Computed values

PBEsol gives a Ti atom occupying a Zr lattice site (TiZr) (15-fold site) in MgZr3N in Cmcm (1-in-18 replacement) a density of states within about 0.4 eV of the Fermi level of 0.668 states/eV per atom.